## rhombohedral ordered In0.5Al0.5N (R-3m)
GGA-PBE results
static relative permittivity: 32.5

## hexagonal MoSSe (P-6m2), (0001) in-plane biaxial strain of -2.4%
PBE+D3(BJ) results
remark: doubtful
static relative permittivity: 14.2

## RbCdF3 (Pm-3m), -2.25% biaxial strain in the (110) plane, other dimensions held
GGA-PBE results
static relative permittivity: 13.7

## Al2Se3 (R3)
GGA-PBEsol results
remark: doubtful
static relative permittivity: 10.6

## vacancy-ordered double perovskite Cs2TeCl6, (001) in-plane biaxial strain of -1%
r²SCAN results
static relative permittivity: 6.6

## PbSi5N8 (R-3m), +4.5% biaxial strain in the (0001) plane
GGA-PBEsol results
remark: doubtful
static relative permittivity: 18.6

## zinc-blende GaN (F-43m), +3% biaxial strain in the (001) plane
GGA-PBE results
remark: doubtful
static relative permittivity: 11.8
experiment: unstrained GaN (zincblende, F-43m): static permittivity 9.3

## GeSi5N8 (Pm), -1.2% biaxial strain in the (100) plane
r²SCAN results
static relative permittivity: 7.9

## orthorhombic K2NaGaAs2 (Ibam), biaxially strained by -3% in the (001) plane, cell otherwise fixed
GGA-PBEsol results
remark: doubtful
static relative permittivity: 12.6

## glaserite-type Na2BaMgP2O8 (P-3m1)
GGA-PBEsol results
static relative permittivity: 11.6

## rhombohedral Al2O3 (R-3)
GGA-PBE results
static relative permittivity: 9.8
experiment: Al2O3 (corundum, R-3c): static permittivity 9.8 (possibly at 500 C)

## dolomite CaMgC2O6 (R-3)
GGA-PBEsol results
static relative permittivity: 7.8
experiment: static permittivity 8 (dolomite)